Computed values

crystal & symmetry & case & method & theoretical electronic band gap [eV] \\
\hline
Sr$_2$Cu$_3$O$_5$ & Cmmm, orthorhombic & +0.8% strain applied along the [100] axis & HSE06 & 0.00 \\
C5H8Se3 & C2/c & on the lattice of C5H8Te3 & revM06 & 4.37 \\